First-principles data

r2SCAN+rVV10 run on hexagonal 2H-WS2 (P63/mmc) with W sites 4.17% occupied by Fe (7.7×10²⁰ dopants/cm³), bulk layered crystal, periodic array of neutral dopants, at the undoped r2SCAN+rVV10 lattice, third-lowest competing form, site symmetry -6m2 (remark: not checked against measurements) finished: energy relative to the preferred form with site symmetry -6m2 = 0.270 eV, mean bond distance between the iron atom and its first neighbours = 2.309 Å, displacement Δr of Fe relative to the host lattice site = 0.00 Å, net magnetic moment per dopant = 2 Bohr magnetons